Computed values

Task: estimate the rev-vdW-DF2 result for the reaction cyclo[C(C(C)(CH2))CCC(CH3)(O)CHCH]* + O* → cyclo[C(C(C)(CH))CCC(CH3)(O)CHCH]* + OH* on Ru(10-11) (remark: this method missed its lab check).
Answer: energy barrier measured from the isolated adsorbed reactants 1.80 eV

Q: What does optB88-vdW//rev-vdW-DF2 give for the reaction CH3CH2OH* + Cl* → CH3CH2O* + HCl* on Ir(111) (remark: the same calculation in rev-vdW-DF2 missed its lab check)?
A: The energy barrier measured from the isolated adsorbed reactants is 1.25 eV.

Task: estimate the optB88-vdW//rev-vdW-DF2 result for the conversion of adsorbed CH$_3$C(CH$_2$)CH$_2$ and adsorbed oxygen into adsorbed CH$_3$C(CH)CH$_2$ and adsorbed OH on Mo(110) (remark: the same calculation in rev-vdW-DF2 missed its lab check).
Answer: energy barrier measured from the isolated adsorbed reactants 1.43 eV

Q: What does r2SCAN+rVV10//rev-vdW-DF2 give for the reaction Rh(C2H5)(CO)2* + H* → Rh(CO)2* + C2H6* on Rh(111) (remark: the same calculation in rev-vdW-DF2 missed its lab check; the slab's lower magnetic state isn't used)?
A: The energy barrier measured from the isolated adsorbed reactants is 1.38 eV.